- Ta11NbCr4 in Pm-3m: r²SCAN mass per unit volume 14.53 g cm⁻³, mean NN distance 2.767 Å, lattice parameter along the a axis 6.398 Å, Nb–neighbour distance averaged over the 8 closest atoms 2.763 Å, Ta–neighbour distance averaged over the 8 closest atoms 2.771 Å
- Ag2SiTe3 in Imm2, (010) surface, 12.9 Å film: r²SCAN mean NN distance 2.589 Å, distance between the top and bottom atomic planes of the slab 10.93 Å, minimum distance between any two atoms 2.458 Å
- Co2Ge in Pnma: PBEsol+DMFT long-time d-shell moment in the paramagnet (maximum over sites) 0.340 μ_B, largest instantaneous d-electron local moment 1.434 μ_B, quasiparticle mass enhancement 1/Z 1.645
- Nb10PtAu in P-1: r²SCAN mass per unit volume 10.32 g cm⁻³, mean NN distance 2.820 Å, lattice parameter along the a axis 5.388 Å, lattice constant b 6.844 Å, unit-cell parameter c 7.039 Å, Pt–neighbour distance averaged over the 14 closest atoms 3.034 Å
- Ga3Al2P4Sb(010) in Imm2, 5.9 Å film: PBEsol surface energy σ 0.9 J/m2
- YB6 in Pm-3m, Pt_Y defect, 1 in 4: mBEEF density of states within about 0.4 eV of the Fermi energy 0.093 states/eV per atom
- In8Al2AsPSb8 in C222: HSE06 average volume per atom 32 Å3/atom
- Cs2CdSbH in P2_1/m: HSE06 calculated band gap Eg 2.1 eV
- Bi2Te2O in C2/m: B3LYP calculated band gap Eg 1.0 eV
- Sr2TaNbO6 in P4/mmm, neutral O vacancy (next to 1 Nb and 1 Ta), 30-atom cell, from the pure elements: LDA (remark: doubtful: it includes the strain energy of another functional's geometry) E_form 7.0 eV
- PdNb2S6 in C2/m: r²SCAN calculated band gap Eg 0.0 eV
- Sr2PdNiAs4 in Pm, Pt_Pd defect, 1 in 4: PBEsol density of states within about 0.4 eV of the Fermi energy 0.401 states/eV per atom
- MgCu9In2 in C2/m, neutral Cu vacancy (site 1 of 3), 36-atom cell, from the pure elements: HSE06 (remark: doubtful: it includes the strain energy of another functional's geometry) E_form 0.4 eV
- ZrV2Ga4(101) in I4/mmm, 12.0 Å film: HSE06 density of states within about 0.2 eV of the Fermi energy 0.364 states/eV per atom
- Ir2CoGe4, (110) slab, about 10 Å thick (on the ordered crystal's own axes), with Si for the outermost Ge: PBEsol mean NN distance 2.299 Å, thickness between the outermost atoms 8.602 Å, separation between a replacement atom and the closest atom in the rest of the thin film 2.187 Å
- AlNbO4 in C2/c, (110) surface, 8.6 Å film: LDA (remark: doubtful: it includes the strain energy of another functional's geometry) surface energy σ 1.8 J/m2